DFT results

harmonic transition-state theory on RPBE//rev-vdW-DF2 predicts that the reaction Al(acac)(CH3)2* → Al(acac)(CH3)* + CH3* on Al/Cu-terminated θ-CuAl2(101) (acac: acetylacetonate) (remark: the reactant is unbound in this method, so this means little) has a log₁₀ of the forward rate constant k<sub>f</sub> (s⁻¹) at 200 °C of 5.2, a log₁₀ of the forward rate constant k<sub>f</sub> (s⁻¹) at 300 °C of 6.4 and a log₁₀ of the forward rate constant k<sub>f</sub> (s⁻¹) at 400 °C of 7.3.

DFT (PBEsol) predicts that the (H<sub>i</sub> + V<sub>S</sub>) complex in 2H-MoS<sub>2</sub> (2H polytype, at the measured lattice, charge +1, C3v symmetry, local vibrational mode: the highest of 2) has a harm. freq. of 1019 1/cm.

r2SCAN-D4//ωB97X-D3(BJ) gives the gas-phase dissociative ionization e⁻ + TiH(iPr)3 → TiH(iPr)2 + iPr⁺ + 2 e⁻ (remark: not checked against measurements) a thermodynamic threshold energy at 0 K of 9.65 eV.

HSE06 hybrid DFT predicts that substitutional indium (In_Al) near the interface in an amorphous Al<sub>2</sub>O<sub>3</sub>-on-InGaZnO<sub>4</sub> stack, both layers amorphous (site in the amorphous Al<sub>2</sub>O<sub>3</sub> film, 2.0 Å off interface 2, CN = 4 (O)) (remark: one site in one model) has a total spin magnetization in charge state 0 of 0.00 Bohr magnetons, an In–O bond length, the shortest bond of the In atom, in charge state 0 of 1.975 Å and an intrinsic atomic orbital (IAO) partial charge of In in charge state 0 of 1.29 e.

HSE06 hybrid DFT predicts that the (Ta<sub>Zr</sub> + La<sub>Zr</sub>) complex in monoclinic O<sub>2</sub>Zr (charge +1, spin 1/2, about C1 symmetry, nucleus: Zr with 7 O at 2.03 to 2.27 Å, 2.27 Å from the atom with the most spin) (remark: hardly checked against measurements for such a metal; a lower, rearranged state exists; the isotropic part lacks core polarization) has a b(⁹¹Zr) (axial hf coupling, A∥ = a + 2b) of 0.32 MHz.

optB88-vdW on rev-vdW-DF2 geometries gives an ordered monolayer of the carboxylic acid C12H25NO2 (R-COOH → RCOO* + ½ H2, R = 11-aminoundecyl) on bare Ni(111) (5.5 molecules per nm², 2 per cell) (remark: not checked against measurements) an average reaction energy per adsorbate (uncoated surface and gas as reference, negative = favourable) of -2.33 eV.

rev-vdW-DF2 predicts that Ru(PhEt)(chd) adsorbed on Ru(0001) precovered with 7.5 CO per nm² (1.59 nm² cell, PhEt: ethylbenzene, chd: 1,3-cyclohexadiene) (remark: this method missed its lab check on clean surfaces) has an adsorption energy (negative values indicate binding) of -1.97 eV and a change in adsorption energy relative to the clean surface (positive = weaker binding) of -0.03 eV.

r2SCAN + T-matrix and Boltzmann transport predicts that interstitial Zn in beta-Ga2O3 (C2/m) (charge +2, no free-carrier scattering, 1e20 defects/cm³, axes b < c < a) (remark: this method missed its lab check on dopants that give free carriers; the defect's scattering is probably a little low) has a lattice contribution to the thermal conductivity parallel to a at 300 K of 10.4 W/m·K, a lattice thermal conductivity along the b axis at 300 K of 15.7 W/m·K and a κ<sub>lat</sub> normal to the ab plane at 300 K of 13.6 W/m·K.